According to r2SCAN shifted to the HSE06 gap, BaAl4As2O12 (space group I4/m) has a RI (long-wavelength limit) of 1.78, an ε_inf of 3.18, a real part of the complex refractive index at 589 nm of 1.80, an optical birefringence (λ → ∞) of 0.022, a birefringence Δn at 589 nm of 0.021 and a ν_d of 66.

At the r²SCAN level, Ti10CoSb5 (space group I422) shows an elastic stiffness constant C11 of 239 GPa, an elastic stiffness constant C12 of 94.1 GPa, an elastic stiffness constant C13 of 64.8 GPa, an elastic stiffness constant C33 of 208 GPa, an elastic stiffness constant C44 of 51.1 GPa and an elastic stiffness constant C66 of 88.5 GPa.

At the r²SCAN level, Ba4SrF10 (space group I4/m) shows an average Bader charge of Ba of 1.71 e, an average Bader charge of Sr of 1.73 e and an average Bader charge of F of -0.86 e.

According to r²SCAN, CuAuIn2 (space group Amm2) has an In 5p orbital occupancy per atom of 2.1 and a normalized first moment of the occupied In 5p projected density of states about E_F of -3.69 eV.

At the r2SCAN+rVV10 level, Tl3Ho2BiTe6 (space group C2/m) shows an energy separation between the two highest valence bands of 1.03 eV.

At the r²SCAN level, YRh2Sn (space group P4/mmm) shows an ε′(633 nm) of 4.5 and a dielectric loss factor ε″ at 633 nm wavelength of 26.

At the r²SCAN level, Pt2ZnAl3 (space group Pmc21) shows a reflectance at a wavelength of 450 nm of 48 %, a reflectance at a wavelength of 550 nm of 44 %, a reflectance at a wavelength of 633 nm of 47 % and a reflectance at a wavelength of 650 nm of 48 %.

At the r²SCAN level, Pd6AuIn2 (space group C2/m) shows a heat of formation of -0.41 eV per atom.

At the r2SCAN+rVV10 level, Ba2HfSeS3 (space group Immm) shows a bulk/shear modulus ratio of 1.97, a longitudinal sound velocity of 4.41 km s⁻¹, a transverse acoustic velocity of 2.42 km s⁻¹, an average sound speed v_avg of 2.70 km s⁻¹, a Debye temperature of 263 K and an amorphous limit of the lattice thermal conductivity of 0.55 W/m·K.

According to r2SCAN+rVV10, Rb2LiYCl6 (space group Fm-3m) has a nearest-neighbour Li–Cl distance of 2.52 Å, a nearest-neighbour Y–Cl distance of 2.61 Å and a nearest-neighbour Rb–Cl distance of 3.62 Å.

According to r²SCAN, La2NiSi (space group Amm2) has an average Bader charge of La of 1.15 e, an average Bader charge of Ni of -1.11 e and an average Bader charge of Si of -1.19 e.

According to r²SCAN, Sr2PbO4 (strontium orthoplumbate) (space group Pbam) has an average QTAIM atomic volume of Sr of 16.7 Å³, an average QTAIM atomic volume of Pb of 14.8 Å³ and an average QTAIM atomic volume of O of 15.4 Å³.